Simulation summary

Crystal & Functional & Remark & n-type SBH [eV] & p-type SBH [eV] \\
\hline
cubic ZnSe (110) with a hexagonal Zr$_5$Ge$_3$ (10-10) overlayer & r²SCAN+rVV10 with HSE06 band edges & this method failed a lab check: a barrier's change between two metals on one substrate & 0.491 & 1.85 \\
tetragonal Ba$_2$SnO$_4$ (001) with a cubic Pt (100) overlayer & r²SCAN+rVV10 with HSE06 band edges & this method failed a lab check: a barrier's change between two metals on one substrate & 1.69 & 2.73 \\